{"formula": "Co (cobalt metal)", "sg": "Fm-3m", "case": "interstitial P (P_i) diffusion, spin-polarized, FM order", "xc": "PBEsol + harmonic transition-state theory on rescaled RPBE geometries and vibrations", "remark": "not checked against measurements; most of the impurity would be trapped at vacancies, so a measured diffusivity would be lower", "base-10 logarithm of the diffusivity D (m²/s) at 100 °C": -20.6, "base-10 logarithm of the diffusivity D (m²/s) at 400 °C": -14.3, "base-10 logarithm of the diffusivity D (m²/s) at 800 °C": -11.3, "Arrhenius activation energy E_a of diffusion at 400 °C [eV]": 1.06, "log10 of the diffusion pre-exponential factor D_0 (m²/s) at 400 °C": -6.4}
{"formula": "TaTiN2", "sg": "I4_1/amd", "case": "interstitial H (H_i) diffusion, quantum tunneling not included, direction of highest diffusivity, lying in the (001) plane", "xc": "r²SCAN+rVV10 + harmonic transition-state theory on rescaled r²SCAN geometries and vibrations", "remark": "not checked against measurements; the real crystal is probably full of vacancies, unlike this ideal one; most of the impurity would be trapped at vacancies, so a measured diffusivity would be lower", "base-10 logarithm of the diffusivity D (m²/s) at 100 °C": -16.4, "base-10 logarithm of the diffusivity D (m²/s) at 400 °C": -12.1, "base-10 logarithm of the diffusivity D (m²/s) at 800 °C": -10.0, "Arrhenius activation energy E_a of diffusion at 400 °C [eV]": 0.73, "log10 of the diffusion pre-exponential factor D_0 (m²/s) at 400 °C": -6.6}